| Crystal | Space group | System | Functional | Remark | Result |
|---|---|---|---|---|---|
| Ba3Sb2O | Cmcm | - | r2SCAN+rVV10 | - | density 5.49 g/cm³; energy above competing phases 91 meV/atom; cohesive energy 4.21 eV/atom; states at Fermi level 0.20 per eV per atom |
| Cu$_{3}$Sc | Pm$\bar{3}$m | - | DFT (r2SCAN) | - | bulk modulus 113 GPa |
| CdHfO3 | Pnma | - | DFT (r2SCAN) | - | electronic permittivity by r2SCAN 4.69 |
| CoSSb | P2$_{1}$3 | $\mathrm{H_{i}}$ center | a hydrogen-like model (on r2SCAN's band mass) | a hydrogen-like estimate | defect's donor level, below the conduction-band bottom 0.06 eV; defect's deepest level, from the nearer band edge 0.06 eV |
| Cs$_{2}$Pd$_{2}$Sb | R$\bar{3}$m | - | r2SCAN+rVV10 | the magnetic order is undecided | net magnetic moment 0.08 μB per atom |
| F$_{2}$N$_{5}$PS$_{3}$ | R3m | $\mathrm{Li_{i}}$ center | the study of a defect in HSE06 (with r2SCAN+rVV10's lattice and size correction) | - | defect's donor level by HSE06, below the conduction-band bottom 1.41 eV; defect's acceptor level by HSE06, above the valence-band top 3.23 eV; defect's deepest level by HSE06, from the nearer band edge 1.41 eV |
| LaScSe$_{3}$ | Pnma | - | HSEsol | - | calculated least direct gap 0.50 eV; calculated band gap with spin-orbit coupling 0.44 eV; density 5.90 g/cm³; energy above competing phases 16 meV/atom |
| Ca3La2Ag3InF18 | P3 | - | PBE0 | - | density 5.38 g/cm³; energy above competing phases 28 meV/atom |
| B$_{4}$NiY | I4/mmm | - | DFT (r2SCAN) | - | density 5.28 g/cm³; energy above competing phases -32 meV/atom; cohesive energy 6.22 eV/atom; states at Fermi level 0.28 per eV per atom |
| Hf4PdC3 | R-3m | - | hybrid DFT (HSE06) | - | calculated band gap 0.00 eV |
| Al$_{2}$Co$_{3}$Fe | P$\bar{3}$m1 | - | DFT (r2SCAN) | - | largest atomic moment 2.90 μB; magnetisation 0.88 T; size of the spin polarisation at Fermi level 28 %; lead of parallel spins over the best other order 59 meV per magnetic atom |
| Ag$_{2}$HgSe$_{2}$SnTe$_{2}$(100) surface | C2 | - | r2SCAN+rVV10 | - | semilocal electron affinity 4.85 eV; semilocal ionisation energy 4.97 eV |